Simulation summary

compound	symmetry	theory	imaginary dielectric function ε2 (interband only) at 0.5 eV	imaginary dielectric function ε2 (interband only) at 0.75 eV	imaginary dielectric function ε2 (interband only) at 1 eV	imaginary dielectric function ε2 (interband only) at 1.25 eV	imaginary dielectric function ε2 (interband only) at 1.5 eV	imaginary dielectric function ε2 (interband only) at 2 eV
Sc6In2N	Fm-3m, cubic	r2SCAN	45	17	13	22	27	16